Computed values

At the HISS level, a gallium dangling bond back-bonded to three N atoms with an H atom added, near the interface of Si$_{3}$N$_{4}$ on the polar faces of GaN (at a depth of 0.6 Å in GaN, measured from interface 1 between its Ga face (0001) and Si$_{3}$N$_{4}$) (remark: one site in one model; a lower structure may be missing; the passivant doesn't stay bonded at the defect; a form with H as a separate proton is probably lower; the defect moves or rebonds away from this site; the same calculation in HSE06 missed its lab check) shows a transition level above valence band of GaN (0/-2) of 3.73 eV.
According to r²SCAN, Ga vacancy near the pseudomorphic Al$_{0.5}$Ga$_{0.5}$N/GaN(0001) interface (d = 1.0 Å from interface 1 into GaN, (0001) Ga-face of GaN abutting Al$_{0.5}$Ga$_{0.5}$N, NN: 4 N) (remark: one site in one model; a metastable level in HSE06; the defect moves or rebonds away from this site; includes a wider rearrangement of the stack; the same calculation in HSE06 missed its lab check) has a transition level above valence band of GaN (+3/+2) of 0.34 eV.
According to r²SCAN, interstitial H near the interface of HfO2 on GaN(0001) (2.5 Å into the GaN from interface 1, the Ga face, (0001), of GaN against HfO2, bonded to 1 N at charge +1, bonded to 3 Ga at charge -1) (remark: one site in one model; the same calculation in HSE06 missed its lab check) has a transition level above valence band of GaN (+1/-1) of 2.24 eV.
According to HSE06, V_Ga near the Al$_{2}$SiO$_{5}$/GaN(0001) interface (at a depth of 3.5 Å in GaN, measured from interface 1 between its Ga face (0001) and Al$_{2}$SiO$_{5}$) (remark: one site in one model; a metastable level; the defect moves or rebonds away from this site; includes a wider rearrangement of the stack; this method missed its lab check) has a transition level above valence band of GaN (+2/+1) of 2.30 eV.